Calculated properties

[phonons alone in r2SCAN, at 300 K] trigonal Sc2PCl2 (space group P-3m1, No. 164): r2SCAN electron mean free path at 300 K = 9.6 nm
[phonons alone in r2SCAN, at 300 K] Ti2MnBe (space group Fm-3m): r2SCAN electron mean free path at 300 K = 6.3 nm